With r²SCAN, we obtain for CaZr2Ge2O6(BO3)2 (R-3, rhombohedral) an atomic volume of 10.9 Å³ per atom.
Calculations on a (331)-oriented surface of purple plague (AuAl2) with r²SCAN yield a vacuum work function of 4.48 eV.
Calculations on RbLuYSbO6 (C2) with r²SCAN yield a calculated minimum direct band gap of 3.70 eV.
With r²SCAN, we obtain for FeRu3Si4 (R-3m) a bulk modulus of 274 GPa.